Simulation summary

[GGA-PBEsol] Ga5AlN6 [Cm], neutral Ga vacancy (site 2 of 5), 36-atom cell: mean outward relaxation of the nearest neighbours around the defect = 0.170 angstrom, largest host-atom relaxation distance = 0.195 angstrom